r²SCAN gives a V_O–2F complex near the interface of SiO<sub>2</sub> on the polar GaN faces (1.4 Å into amorphous SiO<sub>2</sub> from interface 2 (N face, (000-1), of GaN)) (remark: one site in one model; includes a wider rearrangement of the stack; not checked against measurements) a binding energy (positive if bound) relative to 2 separate atoms of interstitial F 4.2 Å into the amorphous SiO2 (Fermi level at the VBM of GaN) of 2.71 eV and a binding energy (positive if bound) relative to 2 separate atoms of interstitial F 4.2 Å into the amorphous SiO2 (Fermi level at mid-gap of GaN) of 2.71 eV.